With HISS, we obtain for a stack of La-doped HfO2/SiO2 on Si(001) (interface 4, the lower (001) face of Si against SiO2) (remark: one small model of the interface; the same calculation in HSE06 missed its lab check) a valence band edge of Si relative to that of amorphous SiO₂ of 4.20 eV and a conduction-band discontinuity ΔEc, amorphous SiO₂ minus Si of 2.94 eV.
Calculations on a stack of SiO2 on the polar faces of 4H-SiC (model 4) (interface 1, the Si face, (0001), of 4H-SiC against SiO2) with TASK (remark: one small model of the interface; the same calculation in HSE06 missed its lab check) yield a valence band offset (VBM of 4H-SiC less that of amorphous SiO2) of 2.31 eV and a conduction band offset (CBM of amorphous SiO2 less that of 4H-SiC) of 3.23 eV.